Simulation summary

Q: What does DFT-r2SCAN give for GaH₂K (001) (Cmcm) (d_slab = 13.5 Å)?
A: The distance between the film's outermost nuclei is 11.66 Å and the shortest distance between two atoms is 1.624 Å.